{"formula": "unsupported 8-cation-layer HfO₂ (110) slab cleaved from the tetragonal P42/nmc phase", "case": "hkl relative to a 3.6 Å × 3.6 Å × 5.2 Å cell, unpassivated", "xc": "r2SCAN+rVV10", "remark": "not checked against measurements; it may have no barrier to the lower form; only metastable; the k-mesh can miss a band edge", "two-surface average ionization energy (IE) [eV]": 7.54, "EA (average of both surfaces) [eV]": 3.40, "calculated energy band gap (counting any surface states) [eV]": 4.1}
{"formula": "unsupported (100) nanosheet comprising 4 cationic layers of orthorhombic Pbcn-Hf₀.₅Zr₀.₅O₂", "case": "orientation given in the axes of a 4.9 × 5.7 × 5.2 Å cell, Hf planes alternating with Zr planes, both faces clean", "xc": "one-shot HSE06 on r2SCAN+rVV10 orbitals and geometries", "remark": "this method missed its lab check; the k-mesh can miss a band edge", "ionisation energy I from bulk E_v (mean of top and bottom faces) [eV]": 8.72}